DFT results

Cd6S5Se (space group R3m, rhombohedral), at a pressure of 0.5 GPa; DFT-PBEsol; harmonic mean of the directional hole effective masses: 0.322 m₀
MoIrCo6 (space group P4/mmm); DFT-PBEsol; atomic volume: 11.2 Å³/atom
Sc2SnGeO5 (space group P3m1); B3PW91; theoretical direct gap Eg,dir: 0.884 eV
MgScIr4 (space group F-43m); HSE12s; average DOS within approximately ±0.2 eV of the Fermi level: 0.670 states/eV per atom